DFT results

| Crystal | System | Method | Remark | ΔE_ads for the molecularly adsorbed state (negative = stable) [eV] |
|---|---|---|---|---|
| wurtzite CoO(0001) with 5.7 bridging OH per nm² (a model of native cobalt oxide) | tetrakis(dimethylamido)hafnium adsorbed on a full inhibitor layer of butanethiol (bound by BuSH + OH* → C4H9S* + H2O; 5.7 per nm²), in-plane cell area 1.40 nm² | r²SCAN+rVV10 | not checked against measurements | -0.56 |
| methylated amorphous SiO2 with 2.8 Si-CH3/nm² and 1.4 OH/nm² (model of SiOCH) | tricarbonyl(1,3-cyclohexadiene)ruthenium adsorbed on a full inhibitor layer of bis(dimethylamino)dimethylsilane (bound by SiMe2(NMe2)2 + H* → SiC4H12N* + C2H7N; 0.7 per nm²), in-plane cell area 1.45 nm² | HSE06-D3(BJ)//r²SCAN+rVV10 | not checked against measurements; one patch of a glass that a learned potential made; the slab may have a lower form | -0.70 |
| bare Cu(111) surface | RuO4 adsorbed on a full inhibitor layer of pivalic acid (bound by tBuCOOH → C5H9O2* + ½ H2; 3.4 per nm²), in-plane cell area 1.48 nm² | r²SCAN+rVV10 | not checked against measurements; the inhibitors move aside, over an unknown barrier | -3.64 |
| bare W(110) | HfI4 adsorbed on a full inhibitor layer of butanal (bound by butanal → C4H7O* + ½ H2; 4.0 per nm²), less one molecule per cell,, 1.48 nm² cell | optB88-vdW//r²SCAN+rVV10 | not checked against measurements | -1.78 |
| amorphous HfO2 with 6.7 OH per nm² | (cyclopentadienyl)tris(dimethylamido)hafnium adsorbed on a full inhibitor layer of HCOOH (bound by HCOOH + OH* → CHO2* + H2O; 6.7 per nm²), 1.19 nm² cell | HSE06-D3(BJ)//r²SCAN+rVV10 | not checked against measurements; one patch of a glass that a learned potential made | -1.14 |
| amorphous Al2O3 surface with an OH density of 7.2 nm⁻² | bis(ethylcyclopentadienyl)ruthenium adsorbed on a full inhibitor layer of (dimethylamino)trimethylsilane (bound by SiMe3(NMe2) + H* → SiC3H9* + C2H7N; 2.7 per nm²), less one molecule per cell,, in-plane cell area 1.11 nm² | optB88-vdW//r²SCAN+rVV10 | not checked against measurements; one patch of a glass that a learned potential made; the slab has a lower form | -1.22 |
| pristine C54-TiSi2(001) | trimethoxy(propyl)silane adsorbed, in-plane cell area 1.57 nm² | optB88-vdW//r²SCAN+rVV10 | not checked against measurements; a lower, reacted state exists; includes a rearrangement of the surface; the slab has a lower form | -2.20 |
| β-phase Si3N4(0001) covered by 6.0 OH and 6.0 NH per nm² | dimethylbis(methylcyclopentadienyl)hafnium adsorbed, in-plane cell area 1.50 nm² | rev-vdW-DF2//r²SCAN+rVV10 | not checked against measurements; the slab has a lower form | -0.65 |
| bare Ru(0001) | bis(ethylcyclopentadienyl)ruthenium adsorbed on a full inhibitor layer of 2,2,6,6-tetramethyl-3,5-heptanedione (enol) (bound by Hthd → C11H19O2* + ½ H2; 1.9 per nm²), less one molecule per cell,, 1.57 nm² cell | r²SCAN+rVV10 | not checked against measurements; the inhibitors move aside, over an unknown barrier | -1.25 |
| bare Mo(110) surface | MoCl5 adsorbed on a full inhibitor layer of aniline (bound by aniline → C6H6N* + ½ H2; 2.6 per nm²), less one molecule per cell,, in-plane cell area 1.54 nm² | optB88-vdW//r²SCAN+rVV10 | not checked against measurements | -5.85 |
| bare TiN(100) slab | isopropanol adsorbed, in-plane cell area 1.16 nm² | RPBE//r²SCAN+rVV10 | not checked against measurements; its electronic state is in doubt | -0.07 |
| amorphous InGaZnO4 surface with an OH density of 6.9 nm⁻² | MoO2Cl2 adsorbed on a full inhibitor layer of aniline (bound by aniline + OH* → C6H6N* + H2O; 4.3 per nm²), in-plane cell area 1.16 nm² | HSE06-D3(BJ)//r²SCAN+rVV10 | not checked against measurements; one patch of a glass that a learned potential made; the slab has a lower form | -0.73 |
| bare TiC(100) | MoF6 adsorbed, 1.21 nm² cell | r²SCAN+rVV10 | not checked against measurements | -2.95 |
| amorphous TiO2 with 4.1 OH per nm² | tetrakis(dimethylamido)hafnium adsorbed on a full inhibitor layer of acetylacetone (enol) (bound by Hacac + OH* → C5H7O2* + H2O; 2.0 per nm²), less one molecule per cell,, 1.46 nm² cell | rev-vdW-DF2//r²SCAN+rVV10 | not checked against measurements; one patch of a glass that a learned potential made | -1.48 |
| dimerized Si(100)-(2×1) surface saturated with one Cl atom per dimer atom | HfCl4 adsorbed, in-plane cell area 1.18 nm² | ωB97M-V//r²SCAN+rVV10 | not checked against measurements | -0.38 |